DFT results

Within r2SCAN with independent particles and G0W0's gap, at 589 nm, Sn2OF2 (space group C2/m, No. 12) (gap: G0W0, wavelength: 589, thickness: 500) is found to have a refractive index n at 589 nm (below the direct band gap) of 2.00 and an optical birefringence at λ = 589 nm (provided ħω is below the direct bandgap) of 0.156.

KGe3TaO9 (space group P-6c2, No. 188) (gap: HSE06, wavelength: 589, thickness: 500) was studied in r2SCAN+rVV10 with independent particles and HSE06's gap, at 589 nm, where its refractive index n at 589 nm (below the direct band gap) equals 1.74 and its optical birefringence at λ = 589 nm (provided ħω is below the direct bandgap) equals 0.034.

Within r2SCAN+rVV10 with independent particles and HSE06's gap, at 589 nm, LiBeCl3 (space group C2/m, No. 12) (gap: HSE06, wavelength: 589, thickness: 500) is found to have a refractive index n at 589 nm (below the direct band gap) of 1.72 and an optical birefringence at λ = 589 nm (provided ħω is below the direct bandgap) of 0.025.

MgCdGeSe4 (space group Pnma, No. 62) (gap: G0W0, wavelength: 589, thickness: 500) was studied in r2SCAN with independent particles and G0W0's gap, at 589 nm, where its refractive index n at 589 nm (below the direct band gap) equals 2.72 and its optical birefringence at λ = 589 nm (provided ħω is below the direct bandgap) equals 0.168.

Within r2SCAN with independent particles and HSE06's gap, at 589 nm, NaSbBr2F2 (space group P-1) (gap: HSE06, wavelength: 589, thickness: 500) is found to have a refractive index n at 589 nm (below the direct band gap) of 2.04 and an optical birefringence at λ = 589 nm (provided ħω is below the direct bandgap) of 0.510.

KNbO2F2 (space group P21/m, No. 11) (gap: HSE06, wavelength: 589, thickness: 500) was studied in r2SCAN+rVV10 with independent particles and HSE06's gap, at 589 nm, where its refractive index n at 589 nm (below the direct band gap) equals 1.73 and its optical birefringence at λ = 589 nm (provided ħω is below the direct bandgap) equals 0.206.

Within r2SCAN with independent particles and HSE06's gap, at 589 nm, NaB2AsO6 (space group R-3, No. 148) (gap: HSE06, wavelength: 589, thickness: 500) is found to have a refractive index n at 589 nm (below the direct band gap) of 1.73 and an optical birefringence at λ = 589 nm (provided ħω is below the direct bandgap) of 0.114.

Within r2SCAN with independent particles and HSE06's gap, at 589 nm, lithium tetrafluoroaluminate (LiAlF4) (space group Cccm, No. 66) (gap: HSE06, wavelength: 589, thickness: 500) is found to have a refractive index n at 589 nm (below the direct band gap) of 1.32 and an optical birefringence at λ = 589 nm (provided ħω is below the direct bandgap) of 0.005.

Li2Br3O2(ClO2) (space group P1, No. 1) (gap: HSE06, wavelength: 589, thickness: 500) was studied in r2SCAN+rVV10 with independent particles and HSE06's gap, at 589 nm, where its refractive index n at 589 nm (below the direct band gap) equals 1.91 and its optical birefringence at λ = 589 nm (provided ħω is below the direct bandgap) equals 0.754.

Within r2SCAN with independent particles and HSE06's gap, at 589 nm, calcium imide (CaNH) (space group R3m, No. 160) (gap: HSE06, wavelength: 589, thickness: 500) is found to have a refractive index n at 589 nm (below the direct band gap) of 2.09 and an optical birefringence at λ = 589 nm (provided ħω is below the direct bandgap) of 0.087.

Within r2SCAN with independent particles and HSE06's gap, at 589 nm, germanium disulfide (GeS2) (space group Cmc21, No. 36) (gap: HSE06, wavelength: 589, thickness: 500) is found to have a refractive index n at 589 nm (below the direct band gap) of 2.42 and an optical birefringence at λ = 589 nm (provided ħω is below the direct bandgap) of 0.046.

Within r2SCAN with independent particles and G0W0's gap, at 589 nm, AgNbMoO6 (space group P21, No. 4) (gap: G0W0, wavelength: 589, thickness: 500) is found to have a refractive index n at 589 nm (below the direct band gap) of 2.48 and an optical birefringence at λ = 589 nm (provided ħω is below the direct bandgap) of 0.166.

Within PBEsol with independent particles and HSE06's gap, at 589 nm, Li2Sr2MoN4 (space group P-1, No. 2) (gap: HSE06, wavelength: 589, thickness: 500) is found to have a refractive index n at 589 nm (below the direct band gap) of 2.36 and an optical birefringence at λ = 589 nm (provided ħω is below the direct bandgap) of 0.095.

ordered AuBr0.5Cl0.5 (space group Pmma, No. 51) (gap: HSE06, wavelength: 589, thickness: 500) was studied in r2SCAN+rVV10 with independent particles and HSE06's gap, at 589 nm, where its refractive index n at 589 nm (below the direct band gap) equals 2.49 and its optical birefringence at λ = 589 nm (provided ħω is below the direct bandgap) equals 0.233.

Within r2SCAN+rVV10 with independent particles and HSE06's gap, at 589 nm, NaPa3O8 (space group C2/m, No. 12) (gap: HSE06, wavelength: 589, thickness: 500) is found to have a refractive index n at 589 nm (below the direct band gap) of 2.24 and an optical birefringence at λ = 589 nm (provided ħω is below the direct bandgap) of 0.079.

Within r2SCAN with independent particles and HSE06's gap, at 589 nm, LiBrO3·H2O (space group P1, No. 1) (gap: HSE06, wavelength: 589, thickness: 500) is found to have a refractive index n at 589 nm (below the direct band gap) of 1.75 and an optical birefringence at λ = 589 nm (provided ħω is below the direct bandgap) of 0.285.

Within r2SCAN with independent particles and HSE06's gap, at 589 nm, Pb2(BO3)F (space group P1, No. 1) (gap: HSE06, wavelength: 589, thickness: 500) is found to have a refractive index n at 589 nm (below the direct band gap) of 2.07 and an optical birefringence at λ = 589 nm (provided ħω is below the direct bandgap) of 0.155.

RbAuS (space group Cmcm, No. 63) (gap: HSE06, wavelength: 589, thickness: 500) was studied in r2SCAN+rVV10 with independent particles and HSE06's gap, at 589 nm, where its refractive index n at 589 nm (below the direct band gap) equals 2.27 and its optical birefringence at λ = 589 nm (provided ħω is below the direct bandgap) equals 0.450.

Bi4O7 (space group P-1, No. 2) (gap: HSE06, wavelength: 589, thickness: 500) was studied in r2SCAN+rVV10 with independent particles and HSE06's gap, at 589 nm, where its refractive index n at 589 nm (below the direct band gap) equals 2.60 and its optical birefringence at λ = 589 nm (provided ħω is below the direct bandgap) equals 0.105.

Within r2SCAN with independent particles and HSE06's gap, at 589 nm, LuAlF6 (space group R-3, No. 148) (gap: HSE06, wavelength: 589, thickness: 500) is found to have a refractive index n at 589 nm (below the direct band gap) of 1.40 and an optical birefringence at λ = 589 nm (provided ħω is below the direct bandgap) of 0.000.

LuAgMgS3 (space group R3m) (gap: HSE06, wavelength: 589, thickness: 500) was studied in PBEsol with independent particles and HSE06's gap, at 589 nm, where its refractive index n at 589 nm (below the direct band gap) equals 2.74 and its optical birefringence at λ = 589 nm (provided ħω is below the direct bandgap) equals 0.109.

tin monoxide (SnO) (space group Cmcm, No. 63) (gap: HSE06, wavelength: 589, thickness: 500) was studied in r2SCAN+rVV10 with independent particles and HSE06's gap, at 589 nm, where its refractive index n at 589 nm (below the direct band gap) equals 2.36 and its optical birefringence at λ = 589 nm (provided ħω is below the direct bandgap) equals 0.217.

Within r2SCAN+rVV10 with independent particles and HSE06's gap, at 589 nm, KGa2I3Br4 (space group P1, No. 1) (gap: HSE06, wavelength: 589, thickness: 500) is found to have a refractive index n at 589 nm (below the direct band gap) of 1.98 and an optical birefringence at λ = 589 nm (provided ħω is below the direct bandgap) of 0.078.

Within r2SCAN with independent particles and HSE06's gap, at 589 nm, cesium phosphate (Cs3PO4) (space group Imm2, No. 44) (gap: HSE06, wavelength: 589, thickness: 500) is found to have a refractive index n at 589 nm (below the direct band gap) of 1.67 and an optical birefringence at λ = 589 nm (provided ħω is below the direct bandgap) of 0.016.

CsGeBr2Cl (space group Cmcm, No. 63) (gap: G0W0, wavelength: 589, thickness: 500) was studied in r2SCAN+rVV10 with independent particles and G0W0's gap, at 589 nm, where its refractive index n at 589 nm (below the direct band gap) equals 2.09 and its optical birefringence at λ = 589 nm (provided ħω is below the direct bandgap) equals 0.084.

brannerite-type cadmium metavanadate (gap: HSE06, wavelength: 589, thickness: 500) was studied in r2SCAN with independent particles and HSE06's gap, at 589 nm, where its refractive index n at 589 nm (below the direct band gap) equals 2.42 and its optical birefringence at λ = 589 nm (provided ħω is below the direct bandgap) equals 0.271.

Zn3Al4Zr3N10 (space group R3m, No. 160) (gap: HSE06, wavelength: 589, thickness: 500) was studied in r2SCAN with independent particles and HSE06's gap, at 589 nm, where its refractive index n at 589 nm (below the direct band gap) equals 2.56 and its optical birefringence at λ = 589 nm (provided ħω is below the direct bandgap) equals 0.092.

Within r2SCAN+rVV10 with independent particles and HSE06's gap, at 589 nm, tetragonal barium peroxide (space group I4/mmm, No. 139) (gap: HSE06, wavelength: 589, thickness: 500) is found to have a refractive index n at 589 nm (below the direct band gap) of 1.85 and an optical birefringence at λ = 589 nm (provided ħω is below the direct bandgap) of 0.144.

zinc silicate phase II (gap: HSE06, wavelength: 589, thickness: 500) was studied in r2SCAN with independent particles and HSE06's gap, at 589 nm, where its refractive index n at 589 nm (below the direct band gap) equals 1.75 and its optical birefringence at λ = 589 nm (provided ħω is below the direct bandgap) equals 0.015.

Within r2SCAN with independent particles and r2SCAN's gap, at 589 nm, LiPaF6 (space group Fm-3m, No. 225) (gap: own, wavelength: 589, thickness: 500) is found to have a refractive index n at 589 nm (below the direct band gap) of 1.51 and an optical birefringence at λ = 589 nm (provided ħω is below the direct bandgap) of 0.000.

Within r2SCAN with independent particles and HSE06's gap, at 589 nm, antifluorite lithium sulfide (gap: HSE06, wavelength: 589, thickness: 500) is found to have a refractive index n at 589 nm (below the direct band gap) of 1.99 and an optical birefringence at λ = 589 nm (provided ħω is below the direct bandgap) of 0.000.

Within r2SCAN with independent particles and HSE06's gap, at 589 nm, ilmenite sodium antimonate (gap: HSE06, wavelength: 589, thickness: 500) is found to have a refractive index n at 589 nm (below the direct band gap) of 1.78 and an optical birefringence at λ = 589 nm (provided ħω is below the direct bandgap) of 0.060.